Simulation summary

ordered Hg0.2Zn0.8Se0.2Te0.8 (space group Cm) | r²SCAN+rVV10 | energy of formation -0.49 eV/atom